Computed values

1. tetragonal MoO2(001)/monoclinic LaVO4(001) interface: r2SCAN+rVV10 with HSE06 band edges (remark: this method failed a lab check: a barrier's change between two metals on one substrate) φBn 1.43 eV, φBp 3.68 eV
2. PdGa5 on Si(110): r2SCAN with HSE06 band edges (remark: this method failed its lab check) φBn 0.75 eV, φBp 0.37 eV
3. cubic TmAu(100)/rhombohedral NiCl2(0001) interface: r2SCAN+rVV10 with HSE06 band edges (remark: this method failed a lab check: a barrier's change between two metals on one substrate; 4f levels left out) φBn 1.16 eV, φBp 3.07 eV
4. CuGa2 contact to 6H-SiC(000-1): r2SCAN with HSE06 band edges (remark: this method failed its lab check) φBn 1.78 eV, φBp 1.13 eV
5. C2/m Ni3Sn4(20-1) on I-42d CaGeN2(110): r2SCAN+rVV10 with HSE06 band edges (remark: this method failed a lab check: a barrier's change between two metals on one substrate) φBn 2.27 eV, φBp 1.74 eV
6. interface between Pd(001) and Ga2O3(010) (β-gallia type): r2SCAN+rVV10 with HSE06 band edges φBn 1.63 eV; vs measured: Pd on Ga2O3 (β): Schottky barrier for electrons 1.27 eV (single crystal, (010) face, 300 K, internal photoemission)
7. BaSi on Si(001), with segregated B: r2SCAN with HSE06 band edges (remark: this method failed its lab check) φBn 0.68 eV, φBp 0.44 eV
8. Au3In on AlN(10-10): r2SCAN with HSE06 band edges (remark: this method failed its lab check) φBn 2.99 eV, φBp 2.61 eV
9. hexagonal TaB2(10-11)/monoclinic Gd3BiO3(001) interface: r2SCAN+rVV10 with HSE06 band edges (remark: this method failed a lab check: a barrier's change between two metals on one substrate; 4f levels left out) φBn 0.84 eV, φBp -0.22 eV
10. tetragonal YSi2(001)/tetragonal CdSnAs2(100) interface: r2SCAN+rVV10 with HSE06 band edges (remark: this method failed a lab check: a barrier's change between two metals on one substrate) φBn -0.28 eV, φBp 0.47 eV
11. amorphous Hf0.8Ti0.2O1.22N0.52 on 4H-SiC: r2SCAN with hybrid band edges (remark: a learned potential made the glass; this method failed a lab check: barrier for electrons) electron barrier height -0.13 eV
12. PdH on ZnO(0001): r2SCAN with HSE06 band edges (remark: this method failed its lab check) φBn -0.06 eV, φBp 2.55 eV
13. Ta contact to β-Ga2O3(100): r2SCAN with HSE06 band edges (remark: this method failed its lab check) φBn 0.14 eV, φBp 4.05 eV
14. 1L-PtTe2 in contact with NiSi2(111): r2SCAN+rVV10 with HSE06 band edges (remark: this method failed a lab check: a barrier's change between two contacts, against spectra) φBn 0.826 eV, φBp -0.175 eV
15. 1L-arsenene in contact with PtTe: r2SCAN+rVV10 with HSE06 band edges (remark: this method failed a lab check: a barrier's change between two contacts, against spectra) φBn 1.105 eV, φBp 1.00 eV
16. ErH2 on diamond(001): r2SCAN with HSE06 band edges (remark: this method failed its lab check; 4f levels left out) φBn 4.64 eV, φBp 0.66 eV
17. Fm-3m Ca(111) on I-42d MgSiAs2(110): r2SCAN+rVV10 with HSE06 band edges (remark: this method failed a lab check: a barrier's change between two metals on one substrate) φBn 0.10 eV, φBp 1.66 eV
18. RhSi contact to 3C-SiC(100): r2SCAN with HSE06 band edges (remark: this method failed its lab check) φBn 0.41 eV, φBp 1.82 eV
19. Y2C contact to AlN(000-1): r2SCAN with HSE06 band edges (remark: this method failed its lab check) φBn 1.75 eV, φBp 3.86 eV
20. ScAg4 contact to InP(100): r2SCAN with HSE06 band edges (remark: this method failed its lab check) φBn 0.05 eV, φBp 1.28 eV
21. CoAl contact to ZnTe(001): r2SCAN with HSE06 band edges (remark: this method failed a lab check: a barrier's change between two contacts on one III–V crystal; this method failed a lab check: a barrier's change between two nitrides or other such compounds on Si or Ge) φBn 0.73 eV, φBp 1.23 eV
22. CsCl-type NdHg(100)/orthorhombic MoO3(100) interface: r2SCAN+rVV10 with HSE06 band edges (remark: this method failed a lab check: a barrier's change between two metals on one substrate; 4f levels left out) φBn 0.07 eV, φBp 3.13 eV
23. a-ErScO3 on GaN: r2SCAN with hybrid band edges (remark: a learned potential made the glass; this method failed a lab check: barrier for electrons; 4f levels left out) electron barrier height 1.362 eV
24. fcc Pt(110)/cubic InSb(110) interface: r2SCAN+rVV10 with HSE06 band edges (remark: this method failed a lab check: a barrier's change between two metals on one substrate) φBn -0.15 eV, φBp 0.24 eV